DFT results

Q: What does HSE06 on r2SCAN geometries give for a Zn atom (bonded to 5 O; 3.71 Å from the defect) at an O vacancy holding two H (charge 0; as two H on metals; the missing O was bonded to 1 In, 1 Ga and 1 Zn; nearest metals Zn at 1.9 Å, Ga at 1.9 Å, In at 2.3 Å, Zn at 3.4 Å and Zn at 3.5 Å) in non-crystalline In–Ga–Zn oxide with [In]:[Ga]:[Zn] = 5:1:6 (remark: such values missed their lab check; a learned potential made the glass)?
A: The ⁶⁷Zn NMR quadrupolar coupling parameter C_Q is -15.3 MHz.

Q: What does HSE06 on r2SCAN geometries give for a Zn atom (bonded to 4 O at 1.94 to 2.09 Å) in amorphous In-Ga-Zn oxide (In:Ga:Zn = 1:3:6) (defect-free, quenched sample 3) (remark: such values missed their lab check; a learned potential made the glass)?
A: The ⁶⁷Zn NMR quadrupolar coupling parameter C_Q is 13.6 MHz.

Q: What does LAK on r2SCAN geometries give for a Zn atom (bonded to 3 O; 3.84 Å from the defect) at interstitial H (charge -1; as H on metal; nearest metals Ga at 1.6 Å, Zn at 2.0 Å, Zn at 2.8 Å, Zn at 2.9 Å and Zn at 3.1 Å) in gallium zinc oxide (amorphous, 1 Ga per 5 Zn) (remark: such values missed their lab check; a learned potential made the glass; usually not the lowest form at this charge; includes a lasting rearrangement of the glass)?
A: The ⁶⁷Zn NMR quadrupolar coupling parameter C_Q is 53.3 MHz.

Task: estimate the LAK on r2SCAN geometries result for a Zn atom (bonded to 4 O; to 5 O without the defect; 2.56 Å from the defect) at an O vacancy holding one H (charge +1; as H on metal; the missing O was bonded to 2 In, 1 Ga and 1 Zn; nearest metals In at 2.1 Å, In at 2.2 Å, Ga at 2.2 Å, Zn at 2.6 Å and Zn at 3.6 Å) in non-crystalline In–Ga–Zn oxide with [In]:[Ga]:[Zn] = 1:3:2 (remark: such values missed their lab check; a learned potential made the glass).
Answer: ⁶⁷Zn NMR quadrupolar coupling parameter C_Q 18.1 MHz

Task: estimate the HSE06 on r2SCAN geometries result for a Zn atom (bonded to 4 O at 1.98 to 2.04 Å) in amorphous In-Zn oxide (In:Zn = 1:5) (defect-free, quenched sample 1) (remark: such values missed their lab check; a learned potential made the glass).
Answer: ⁶⁷Zn NMR quadrupolar coupling parameter C_Q -19.2 MHz

Q: What does LAK on r2SCAN geometries give for a Zn atom (bonded to 4 O; 3.94 Å from the defect) at an O vacancy holding one H (charge -1; as H on metal; the missing O was bonded to 1 Ga and 3 Zn; nearest metals Zn at 2.0 Å, Ga at 2.0 Å, In at 2.1 Å, Zn at 2.8 Å and Ga at 2.9 Å) in amorphous InGaZnO4 (cooled at 3 K/ps) (remark: such values missed their lab check; a learned potential made the glass; metals trap two of the electrons, and in HSE06 such forms are almost never as stable as charge +1)?
A: The ⁶⁷Zn NMR quadrupolar coupling parameter C_Q is 19.9 MHz.

Task: estimate the HSE06 on r2SCAN geometries result for a Zn atom (bonded to 4 O at 1.90 to 2.23 Å) in non-crystalline In–Ga–Zn oxide with [In]:[Ga]:[Zn] = 4:2:3 (non-defective cell, melt-quench realization 6) (remark: such values missed their lab check; a learned potential made the glass).
Answer: ⁶⁷Zn NMR quadrupolar coupling parameter C_Q 31.5 MHz

Task: estimate the DFT (r2SCAN) result for a Zn atom (bonded to 4 O at 1.96 to 2.05 Å) in amorphous In-Ga-Zn oxide (In:Ga:Zn = 5:1:3) (defect-free, quenched sample 4) (remark: such values missed their lab check; a learned potential made the glass).
Answer: ⁶⁷Zn NMR quadrupolar coupling parameter C_Q -7.3 MHz and quadrupolar asymmetry parameter η_Q 0.38